First-principles data

When a hydrogen interstitial complexed with a tellurium vacancy (H_i–V_Te) in CdTe (charge state +1) is calculated with r2SCAN (remark: such values missed their lab check, which had only other elements), the ΔE_B(Cd 3d) relative to the perfect crystal (initial state, mean of 2 atoms 5.0 Å from the defect centre) is 0.15 eV and the ΔE_B(Te 3d) relative to the perfect crystal (initial state, mean of 4 atoms 5.1 Å from the defect centre) is 0.36 eV.